DFT results

slab model of the monoclinic Hf$_{0.5}$Zr$_{0.5}$O$_{2}$ (-111) surface (P21/c, free-standing, 6 cation layers), Nd-doped on Hf sites, 2 Nd and 1 O vacancy per 44 Å² cell, Hf and Zr alternating by plane, bare, dopants in the second cation layer | r2SCAN+rVV10 (remark: not checked against measurements; includes a move of the O vacancy to the surface) | mean change on doping in the bond vectors of cation layer 1, counted from the face near the dopants 0.80 Å | mean change on doping in the bond vectors of cation layer 2, counted from the face near the dopants 0.59 Å | mean change on doping in the bond vectors of cation layer 3, counted from the face near the dopants 0.22 Å | mean change on doping in the bond vectors of cation layer 4, counted from the face near the dopants 0.10 Å | mean change on doping in the bond vectors of cation layer 5, counted from the face near the dopants 0.05 Å | mean change on doping in the bond vectors of cation layer 6, counted from the face near the dopants 0.03 Å
slab model of the monoclinic ZrO$_{2}$ (-111) surface (P21/c, free-standing, 6 cation layers), H$_{2}$O-covered faces (2 per face), doped with 2 Al on Zr sites and 1 O vacancy per 44 Å² cell, dopants at the film center | r2SCAN+rVV10 (remark: not checked against measurements) | layer-resolved mean bond-vector change on doping, cation layer 1 from either surface, face-averaged 0.07 Å | layer-resolved mean bond-vector change on doping, cation layer 2 from either surface, face-averaged 0.14 Å | layer-resolved mean bond-vector change on doping, cation layer 3 from either surface, face-averaged 0.38 Å
a free-standing (001) film of 6 cation layers cut from polar orthorhombic (Pca21) HfO2, polar axis c, 1×2 cell, with 2 × (OH⁻ added on the positive face and H⁺ added on the negative face), doped with 2 N for O and 1 O vacancy per 52 Å² cell, dopants in the middle layers | r2SCAN+rVV10 (remark: not checked against measurements; the doped film is only metastable) | average bond-vector change from doping in cation layer 1, counting from the positively polarized face 0.03 Å | average bond-vector change from doping in cation layer 2, counting from the positively polarized face 0.04 Å | average bond-vector change from doping in cation layer 3, counting from the positively polarized face 0.14 Å | average bond-vector change from doping in cation layer 4, counting from the positively polarized face 0.26 Å | average bond-vector change from doping in cation layer 5, counting from the positively polarized face 0.42 Å | average bond-vector change from doping in cation layer 6, counting from the positively polarized face 0.36 Å
free-standing (001) slab of polar orthorhombic (Pca21) HfO$_{2}$ with 6 cation layers, polar axis c, 1 by 2 cell, positive face plus 2 OH⁻, negative face plus 2 H⁺, Al for Hf (1) and F for O (1) per 52 Å² cell, middle-layer dopants | r2SCAN+rVV10 (remark: not checked against measurements) | average bond-vector change from doping in cation layer 1, counting from the positively polarized face 0.01 Å | average bond-vector change from doping in cation layer 2, counting from the positively polarized face 0.02 Å | average bond-vector change from doping in cation layer 3, counting from the positively polarized face 0.06 Å | average bond-vector change from doping in cation layer 4, counting from the positively polarized face 0.33 Å | average bond-vector change from doping in cation layer 5, counting from the positively polarized face 0.55 Å | average bond-vector change from doping in cation layer 6, counting from the positively polarized face 0.61 Å